Calculated properties

RPBE//r2SCAN+rVV10 predicts that the reaction Hf(CO)2* + 4 F* → Hf vacancy + HfF4(CO)2(g) at a top Hf atom (originally bonded to 5 F and 1 O) on a-HfO₂ surface, F surface density 6.7 nm⁻² (1.19 nm² surface cell) (remark: not checked against measurements; a state may be metastable; one patch of a glass that a learned potential made; the surface is metastable, as it has a lower form) has a desorption energy of the etch product of 0.45 eV.